Calculated properties

We ran rev-vdW-DF2 on atomic H adsorbed on Ru(0001) precovered with 2.5 chd per nm² (1.59 nm² cell, chd: 1,3-cyclohexadiene) and found that its shortest H–Ru bond length between adsorbate and surface is 1.89 angstrom.